r2SCAN+rVV10 with HSE06 band edges run on CdZnTe2 [Cm, No. 8], Zn vacancy, Wyckoff position 2a at (0.49, 0, 0.49), chemical potentials most favourable to the defect finished: ΔH_f (E_F = E_VBM + E_g/2) = 0.60 eV
r2SCAN with HSE06 band edges run on Al8SbAs7 [F-43m, No. 216], O substituting for As, at (0.5, 0.25, 0.25), Wyckoff 24g, synthesis conditions most conducive to this defect (remark: further charges may be stable) finished: ΔH_f (E_F = E_VBM + E_g/2) = 2.82 eV